First-principles data

InAl3P4 (P-43m), interstitial Cl, an ordered alloy
functional: HSE
remark: the guest may have taken a host atom's site
shortest Cl–Al bond length, q = +3: 2.34 Å